DFT results

the gas-phase reaction TeH → Te + H by PBE0-D3(BJ) (remark: spin-orbit coupling is treated only roughly) => bond dissociation enthalpy (BDE) at 298 K 270.8 kJ/mol, entropy of reaction at 298 K and 1 bar 85 J/(mol K)
low-density a-InGaZnO4 (ρ = 4.75 g/cm³), Zn atom (neighbours O at 1.91, 1.94 and 2.21 Å; H at 1.55 Å; nearest metal Zn at 2.77 Å; 1.55 Å from the defect) at an O vacancy holding one H (charge -1; as H on metal; the missing O was bonded to 2 In and 1 Zn; nearest metals In at 2.1 Å, In at 2.1 Å, Zn at 2.2 Å, Zn at 2.7 Å and Zn at 3.6 Å) by r2SCAN ΔSCF (remark: not checked against measurements; a learned potential made the glass; metals trap two of the electrons, and in HSE06 such forms are almost never as stable as charge +1; without the cell's charged background, about 0.2 eV higher per unit of positive charge) => Zn 2p chemical shift in binding energy, referenced to the average of all Zn sites in the defect-free film -0.32 eV
4H-SiC, native C interstitial (C_i), 4H polytype, charge +1, spin 1/2, about C1 symmetry, nucleus: C with 4 Si at 1.84 to 1.89 Å, 2.79 Å from the atom with the most spin by DD-PBE0 on HSE06 geometries => ¹³C isotropic hyperfine parameter a_iso 20.7 MHz, anisotropic ¹³C HFC A_aniso (A∥ = A_iso + 2A_aniso) 3.76 MHz, site spin magnetisation (Voronoi-cell integration) 0.036 electrons
NiAl(110) (clean surface), surface Al atom (bonded to 6 Ni and 4 Al, and to Co of the adsorbate; level with the adsorbate-free surface's top heavy atom) beside intact adsorbed CoCp(CO)2, coverage 1.08 per nm² by RPBE ΔSCF on r2SCAN+rVV10 geometries (remark: its lab check passed, but had no case like this) => aluminum 2p3/2 core-electron binding energy shift (ΔCEBE) from the same level in the substrate -0.03 eV